Computed values

Within r2SCAN molecular dynamics, a lattice In atom given an initial recoil energy in ordered In0.5Ga0.5As (CuAu-ordered zinc blende structure, bonded to 4 As, 144-atom cell at 0 K, kicked about 3° off [001], 50° from pointing at a bonded neighbour, on a line that passes 2.0 Å from the As atom 1.7 Å ahead, one trajectory after a recoil of 18.8 eV) is found to have a kinetic energy of the struck atom (at 7.02 fs) of 18.08 eV, a kinetic energy of the struck atom (at 11.13 fs) of 17.13 eV, a kinetic energy of the struck atom (at 15.36 fs) of 15.90 eV, a kinetic energy of the struck atom (at 22.02 fs) of 14.16 eV, a kinetic energy of the struck atom (at 33.93 fs) of 12.31 eV and a kinetic energy of the struck atom (at 49.04 fs) of 11.28 eV.